Calculated properties

1. MgCu2O4 (space group No. 74): optB86b-vdW average DOS within approximately ±0.4 eV of the Fermi level 0.750 states/eV per atom, spin polarization near EF -4.34 %, highest spin magnetic moment among all atomic sites 0.099 Bohr magnetons
2. ScNi2Al3 (space group No. 194), Cu_Ni defect, 1 in 16: r²SCAN average DOS within approximately ±0.4 eV of the Fermi level 0.394 states/eV per atom
3. WMo3Cu2Al10 (space group No. 65): HSE06 average DOS within approximately ±0.4 eV of the Fermi level 0.076 states/eV per atom
4. Ti5In3 (space group Cmmm), neutral In vacancy (next to 2 In and 10 Ti), 32-atom cell: HSE12s average DOS within approximately ±0.4 eV of the Fermi level 0.845 states/eV per atom
5. MgRh2PtB (space group No. 123), C_B defect, 1 in 8: HSE12s average DOS within approximately ±0.4 eV of the Fermi level 0.437 states/eV per atom
6. TaPt6Ga (space group P4/mmm), Hf substituting for Ta, 1 in 4: r²SCAN average DOS within approximately ±0.4 eV of the Fermi level 0.308 states/eV per atom
7. TaMo3S7Se (space group P3m1), Br substituting for S (site 3 of 7), 1 in 28: LDA average DOS within approximately ±0.4 eV of the Fermi level 0.137 states/eV per atom
8. Ta2RuCo5 (space group No. 65), Ni_Ru defect, 1 in 4: PBEsol average DOS within approximately ±0.4 eV of the Fermi level 1.078 states/eV per atom
9. Ca6VS4O4 (space group No. 139): BLYP average DOS within approximately ±0.4 eV of the Fermi level 0.192 states/eV per atom, spin polarization near EF 99.85 %, highest spin magnetic moment among all atomic sites 0.991 Bohr magnetons
10. Y3InN2 (space group No. 194), Lu_Y defect (3-fold site), 1 in 18: HSE06 average DOS within approximately ±0.4 eV of the Fermi level 0.276 states/eV per atom
11. La5TaNbO12 (space group No. 5): BEEF-vdW average DOS within approximately ±0.4 eV of the Fermi level 0.113 states/eV per atom
12. TiNi3Si4 (space group Pm): vdW-DF2 average DOS within approximately ±0.4 eV of the Fermi level 0.538 states/eV per atom
13. NbW3S6Te2 (space group No. 8), neutral v_S defect (site 2 of 6), 24-atom cell: LDA average DOS within approximately ±0.4 eV of the Fermi level 0.352 states/eV per atom
14. ScTi2Pt9 (space group P4/mmm): BEEF-vdW average DOS within approximately ±0.4 eV of the Fermi level 0.441 states/eV per atom
15. InSn5GaBi (space group P4/mmm): LDA average DOS within approximately ±0.4 eV of the Fermi level 0.530 states/eV per atom
16. Ti6Cr2C3N5 (space group No. 1): HSE06 average DOS within approximately ±0.4 eV of the Fermi level 0.183 states/eV per atom, spin polarization near EF -37.68 %, highest spin magnetic moment among all atomic sites 2.403 Bohr magnetons
17. CaAu2GaAl (space group P4/nmm), neutral Ga vacancy, 30-atom cell: r2SCAN+D3(BJ) average DOS within approximately ±0.4 eV of the Fermi level 0.411 states/eV per atom
18. HfZrAsP (space group P-3m1), Ta substituting for Hf, 1 in 8: HSE06 average DOS within approximately ±0.4 eV of the Fermi level 0.218 states/eV per atom
19. Pd5Al3 (space group No. 55), Cd_Pd defect (next to 6 Al and 7 Pd), 5% Cd: r²SCAN average DOS within approximately ±0.4 eV of the Fermi level 0.332 states/eV per atom
20. Cu4Pt4Au (space group No. 44): r²SCAN average DOS within approximately ±0.4 eV of the Fermi level 0.626 states/eV per atom, Pt8Au–Cu8Au mixing energy (Immm endmembers as reference) -119.0 meV/atom
21. WGeSi (space group No. 99), Al_Si defect (next to 1 Ge, 4 Si and 5 W), 1 in 16: r2SCAN+D3(BJ)-ATM average DOS within approximately ±0.4 eV of the Fermi level 0.180 states/eV per atom
22. Sc6PdSi2 (space group P31m), neutral Pd-on-Sc antisite (4-fold site), 27-atom cell: r²SCAN average DOS within approximately ±0.4 eV of the Fermi level 0.996 states/eV per atom
23. MgPdNiO4 (space group No. 74), Ir_Pd defect, 1 in 4: BEEF-vdW average DOS within approximately ±0.4 eV of the Fermi level 0.308 states/eV per atom, spin polarization near EF 39.47 %, net magnetic moment of the simulation cell (spin only) 6.72 Bohr magnetons, highest spin magnetic moment among all atomic sites 1.427 Bohr magnetons
24. TiRh5As (space group No. 123), neutral v_As defect, 28-atom cell: PBEsol average DOS within approximately ±0.4 eV of the Fermi level 0.941 states/eV per atom